Computed values

CaZn2NSb (space group Pmmm) (under an applied pressure of 4.5 GPa) was studied in DFT-PBEsol, where its lattice parameter a equals 3.232 angstrom, its unit-cell edge length b equals 4.862 angstrom, its unit-cell parameter c equals 5.256 angstrom, its density equals 6.165 g/cm3, its mean nearest-neighbour (NN) spacing equals 2.291 angstrom and its shortest Ca nearest-neighbour distance equals 2.431 angstrom.